Simulation summary

ScMoO2 (space group P-1) by r²SCAN -> maximum magnetic moment on an individual atom 1.41 μB, saturation magnetisation μ_0M_s 0.00 T, absolute value of the spin polarization at EF 0.00 %, FM stabilisation energy against the most favourable competing order -114 meV per magnetic atom
Sb4Te2S (space group R-3m) by r2SCAN+rVV10 -> total magnetic moment per atom 0.00 Bohr magnetons per atom